Al5RhTi in P4/mmm, neutral aluminum vacancy (12-fold site), calculated in a cell of 28 atoms by DFT-PBEsol => near-Fermi-level density of states (DOS, window half-width ≈ 0.4 eV) 0.393 states/eV per atom
TaNiAl2 in P4/mmm, (110) surface, 10.0 Å film by DFT-r2SCAN => electron work function 4.4 eV
TaTi in P4/mmm, (101) facet, 10.3 Å thick layer by DFT-r2SCAN => near-Fermi-level density of states (DOS, window half-width ≈ 0.2 eV) 1.481 states/eV per atom
InBi2Te4 in R-3m, sheet, 2 layers by SCAN+rVV10 => calculated band gap 0.0 eV
NiTa8 in I4/mmm by EAM (force field) => elastic stiffness constant C44 83.99 GPa, Poisson's ratio from the Hill-averaged bulk and shear moduli 0.355, polycrystalline longitudinal sound velocity 3.881 km/s, polycrystalline shear wave velocity 1.841 km/s, Debye temperature (elastic) 238.7 K
Sn6Si5C in Cm by MS-PBEl => near-Fermi-level density of states (DOS, window half-width ≈ 0.4 eV) 0.110 states/eV per atom
LaYAgZn in F-43m, Au substituting for Ag, 1 in 8 by DFT-HSE06 => near-Fermi-level density of states (DOS, window half-width ≈ 0.4 eV) 0.730 states/eV per atom
In6PAs5 in Cm by SevenNet-0 (machine-learned potential) => ΔHf -0.2 eV/atom